First-principles data

We ran HSE03 on Mg2HgS2Se in P3m1 and found that its computed minimum direct band gap is 1.421 eV. When B2 CsCl ((111) biaxial strain, ε = +0.5%) is calculated with PBE0@PBE, the computed minimum direct band gap is 7.426 eV. Measurements on unstrained CsCl (Pm-3m) find a band gap of 8.3 eV. When Ge4Si3 in R3m is calculated with HSE06, the computed minimum direct band gap is 1.439 eV. We ran PBE on indium aluminum nitride (In2AlN3) in I-4m2 and found that its computed minimum direct band gap is 0.412 eV. We ran HSE06@PBE on HfSSe in P2/m ([001] axis strained uniaxially by +1%) and found that its computed minimum direct band gap is 1.463 eV. We ran LDA on lead magnesium oxide (PbMgO2) in P4/nmm and found that its computed minimum direct band gap is 1.814 eV. When zincblende GaP (+2% (110) biaxial strain, out-of-plane dimension fixed) is calculated with PBEsol0, the computed minimum direct band gap is 2.883 eV. Measurements on unstrained GaP (zincblende, F-43m) find a smallest direct gap of 2.78 eV (300 K, at zone centre). When ZrSnSSe3 in P3m1 ((0001) biaxial strain, ε = +1%) is calculated with HSE06@PBE, the computed minimum direct band gap is 1.810 eV. We ran PW91 on indium aluminum phosphide (In2AlP3) in I-4m2 and found that its computed minimum direct band gap is 1.317 eV. When LuAgPF in R3m is calculated with HSE06@PBE, the computed minimum direct band gap is 1.559 eV. When YSc2N3 in I4/mmm (-2.25% biaxial strain in the (110) plane) is calculated with SCAN, the computed minimum direct band gap is 0.509 eV. When lead tin titanium oxide (Pb2SnTiO6) in P4mm (pressure: 6 GPa) is calculated with HSE06, the computed minimum direct band gap is 3.181 eV. We ran optB88-vdW on B6N5P in R32 (pressure: 1 GPa) and found that its computed minimum direct band gap is 1.932 eV. When Al2AsSb in R3m (+0.8% biaxial strain in the (0001) plane) is calculated with HSE06@PBE, the computed minimum direct band gap is 0.904 eV. We ran r²SCANh on GeBiSbTe4 in R-3m and found that its computed minimum direct band gap is 0.914 eV. As measured, it has a band gap of 0.2 eV (trigonal). When zincblende ZnTe is calculated with HSE06@PBE, the computed minimum direct band gap is 2.189 eV. When it is measured, the band gap is 2.2 eV (approximate).